r²SCAN run on LaYO₃, thin (010)-oriented layer, ~8 Å thick, indexed on the ordered crystal's axes, outermost La replaced by Sc finished: calculated band gap = 3.30 eV
vdW-DF-cx run on Sc₂AlN₃ (0 1 0) (C2/c, monoclinic), film thickness 4.6 Å finished: calculated band gap = 0.00 eV
GGA-PBEsol run on ordered TaW₀.₅Mo₀.₅ (0 1 0) (Immm, orthorhombic), film thickness 4.6 Å finished: calculated band gap = 0.00 eV
RPBE run on Y₃AlO₆ (Cmc2₁, orthorhombic) finished: calculated band gap = 4.67 eV